Q: What does DFT-LDA give for monoclinic Ti₅Pb (P2/m, No. 10)?
A: The density of states within about 0.4 eV of the Fermi energy is 1.329 states/eV per atom.

Q: What does r2SCAN+SOC give for tetragonal Ni₅Ag (P4/mmm, No. 123) (at the lattice parameters of Pd₅Ag) (remark: doubtful: a control may not isolate what it is meant to, or may not be quite as described)?
A: The density of states within about 0.2 eV of the Fermi energy is 1.057 states/eV per atom, the maximum local spin moment is 0.824 Bohr magnetons and the maximum absolute local orbital moment is 0.067 Bohr magnetons.

Q: What does optB86b-vdW give for orthorhombic Nb₃Ru (Immm, No. 71)?
A: The density of states within about 0.2 eV of the Fermi energy is 0.625 states/eV per atom and the average vF is 5.329 10⁵ m/s.

Task: estimate the DFT (PBEsol) result for orthorhombic RuAl₃ (Pmmn, No. 59).
Answer: total EPC strength λ 0.501 and average distance an electron travels between collisions at 300 K 7.367 nm